compound	symmetry	case	functional	remark	result
beta-Ga₂O₃	C2/m, monoclinic	complex of a S-for-O substitution and a Ga monovacancy, charge 0, spin 1/2, on the Ga site with 4 O at a mean 1.84 Å and the O site with 3 Ga at a mean 1.87 Å, about C1 symmetry, nucleus: O with 1 S at 1.60 Å and 1 Ga at 2.02 Å, 1.6 Å from the atom with the most spin	r2SCAN on HSE06 geometries	a lower, rearranged state exists	¹⁷O quadrupolar coupling constant CQ -10.1 MHz; atomic spin population (Voronoi partitioning) 0.116 electrons
HfZrO₄	Pc, monoclinic	complex of a Ga-for-Hf substitution and a N-for-O substitution, polar orthorhombic phase, Hf and Zr in alternate (001) planes, charge -1, spin 1/2, on the O site with 2 Hf and 1 Zr at a mean 2.11 Å, about C1 symmetry, nucleus: O with 1 Hf at 2.00 Å, 1 Ga at 2.10 Å and 1 Zr at 2.11 Å, 2.7 Å from the atom with the most spin	r2SCAN on HSE06 geometries	this charge is never the stable one; the sign means little, as η is near 1	¹⁷O quadrupolar coupling constant CQ -1.82 MHz
theta-Al₂O₃	C2/m, monoclinic	complex of a Ga-for-Al substitution and an O monovacancy, charge +1, spin 1/2, on the Al site with 4 O at a mean 1.77 Å and the O site with 3 Al at a mean 1.83 Å, about Cs symmetry, nucleus: O with 4 Al at 1.85 to 2.00 Å, 4.05 Å from the atom with the most spin	DD-PBE0 on HSE06 geometries	this charge is never the stable one; the sign means little, as η is near 1	¹⁷O quadrupolar coupling constant CQ -1.85 MHz
ZnO	-	complex of an Ag-for-Zn substitution and a N-for-O substitution, charge +1, spin 1/2, about Cs symmetry, nucleus: O with 1 N at 1.27 Å and 2 Zn at 2.10 Å, 1.27 Å from the atom with the most spin	r2SCAN on HSE06 geometries	this charge is never the stable one; the ground state is unsure	¹⁷O quadrupolar coupling constant CQ -8.40 MHz; atomic spin population (Voronoi partitioning) 0.303 electrons
m-HfO₂	-	complex of a Nb-for-Hf substitution and a N interstitial defect, charge +1, spin 1/2, about C1 symmetry, nucleus: O with 3 Hf at 2.05 to 2.08 Å and 1 O at 2.36 Å, 3.17 Å from the atom with the most spin	r2SCAN on HSE06 geometries	this charge is never the stable one	¹⁷O quadrupolar coupling constant CQ -1.08 MHz; atomic spin population (Voronoi partitioning) 0.039 electrons
C-type Y₂O₃	-	complex of a Ca-for-Y substitution and a F-for-O substitution, charge +1, spin 1/2, on the Y site with 6 O at a mean 2.28 Å, about C1 symmetry, nucleus: O with 4 Y at 2.22 to 2.38 Å, 2.97 Å from the atom with the most spin	r2SCAN on HSE06 geometries	-	¹⁷O quadrupolar coupling constant CQ 1.35 MHz; atomic spin population (Voronoi partitioning) 0.074 electrons
m-ZrO₂	-	complex of a C-for-O substitution and an Y-for-Zr substitution, charge +2, spin 1/2, on the O site with 3 Zr at a mean 2.09 Å, about C1 symmetry, nucleus: O with 1 C at 1.37 Å, 1 Zr at 2.15 Å and 1 Y at 2.30 Å, 1.37 Å from the atom with the most spin	r2SCAN on HSE06 geometries	-	¹⁷O quadrupolar coupling constant CQ -7.51 MHz; atomic spin population (Voronoi partitioning) 0.116 electrons
α-quartz GeO₂	P3₁21, trigonal	complex of a F-for-O substitution and a Hf-for-Ge substitution, charge 0, spin 1/2, about C1 symmetry, nucleus: O with 2 Ge at 1.74 to 1.75 Å, 1.75 Å from the atom with the most spin	r2SCAN on HSE06 geometries	this charge is never the stable one	¹⁷O quadrupolar coupling constant CQ -7.27 MHz; atomic spin population (Voronoi partitioning) 0.082 electrons